La2TiGaO6 (space group P4/mmm), at 15 GPa | DFT (PBEsol) | cell length a 3.803 Å | unit-cell edge length c 7.616 Å | ρ_calc 7.406 g/cm³ | ⟨dNN⟩ 2.051 Å | distance from titanium to the closest atom in its first coordination shell 1.902 Å | longest center-to-vertex distance in the Ti coordination polyhedron 1.923 Å